DFT results

[RPBE//rev-vdW-DF2] SiH2I2* on Si-terminated IrSi(011) (b < a < c) at a preadsorbed Cl coverage of 8.9 nm⁻², in-plane cell area 1.57 nm² (remark: the same calculation in rev-vdW-DF2 missed its lab check on clean surfaces; it may split as it lands): adsorption energy E_ads (negative = bound) = 0.23 eV
[HSE06-D3//r2SCAN+rVV10] atomic N adsorbed on amorphous Si2N2O with 1.7 NH2, 3.4 OH and 3.4 NH per nm², coverage of 0.85 nm⁻² (remark: not checked against measurements; one small patch, and a learned potential made the glass; the surface is metastable, as it has a lower form; a bond of the surface opens): adsorption energy (negative if bound) = -2.80 eV, adsorption energy with respect to 1/2 N2(g) = 2.10 eV
[optB88-vdW//rev-vdW-DF2] MoF5 adsorbed on Mo(110) with an F precoverage of 10.7 nm⁻², in-plane cell area 1.12 nm² (remark: the same calculation in rev-vdW-DF2 missed its lab check on clean surfaces; the layer rearranges into a higher form than its reference, and a lower one may exist; an adsorbed state may be short-lived; it may split as it lands; the layer has a lower arrangement that the search missed): adsorption energy E_ads (negative = bound) = -2.59 eV, shift in adsorption energy vs. the clean surface (positive if weaker) = 1.50 eV
[optB88-vdW//rev-vdW-DF2] H2 adsorbed on Ir(111) precovered with 2.5 (Cp) per nm², 1.61 nm² cell (remark: the same calculation in rev-vdW-DF2 missed its lab check on clean surfaces): adsorption energy E_ads (negative = bound) = -0.14 eV